RbNaFe2Br8 in C2/m by r2SCAN+U+rVV10 => magnetic moment per atom 0.00 μB per atom
Rh2 V1 Zn1 in Pmmm by r²SCAN => plasma energy ħω_p 2.74 eV, Fermi velocity v_F (rms) 2.97 ×10⁵ m/s, ρ_0 × λ 22.0 ×10⁻¹⁶ Ω m², lowest plasma frequency ω_p 2.35 eV, ħω_p (max) 3.08 eV, product of bulk resistivity and mean free path (ρ_0λ) along the optimal axis 16.7 ×10⁻¹⁶ Ω m²
AgAu9Sn2 in P-1 by r²SCAN => ρλ along the worst axis 19.5 ×10⁻¹⁶ Ω m²
Al1 B6 Nb2 in P6/mmm by r²SCAN => minimum B–B interatomic distance 1.74 angstrom, shortest Al–B distance 2.41 angstrom, shortest Nb–B distance 2.43 angstrom